Pb4GeSe4Te (space group R3m) / PET-OMAD-S (machine-learned potential) (remark: without LO-TO splitting) / maximum zone-center phonon frequency (no LO-TO splitting): 161 cm^-1
lanthanum nickel vanadium oxide La2NiVO6 (space group R-3) / r2SCAN / lattice parameter a: 5.545 Å / unit-cell edge length c: 13.30 Å / D_calc: 6.798 g/cm³ / average nearest-neighbor distance: 2.032 Å / minimum first-shell distance around O: 1.924 Å / first-shell O bond distance (max.): 2.040 Å
silver gold aluminum sulfide AgAuAl2S4 (space group P2221), with the lattice vectors of AgAuGa2S4 / HSE06 / computed band gap E_g: 2.37 eV
intermetallic Sc4Ir3 (space group R-3m) / SevenNet-0 (machine-learned potential) / mean atomic volume: 19.2 Å³/atom
zinc telluride ZnTe (space group F-43m) / HISS / computed lowest direct band-gap energy E_dir: 2.655 eV / orientationally averaged effective hole mass (harmonic average): 0.242 m0; vs measured: band gap = 2.28 eV (298 K), hole mass = 0.6 m_e (300 K)
AuS2Br (space group C2221) / LDA / formation energy: -0.22 eV atom⁻¹
intermetallic Nb3Fe (space group P4/mmm) / r2SCAN+rVV10 / average DOS within approximately ±0.2 eV of the Fermi level: 0.972 states/eV per atom / average v_F: 4.389 10⁵ m/s / degree of spin polarisation around E_F: -5.37 % / largest on-site spin moment: 2.285 Bohr magnetons
hafnium niobium gallium carbide HfNbGaC (space group Pm) / PBEsol / average DOS within approximately ±0.2 eV of the Fermi level: 0.393 states/eV per atom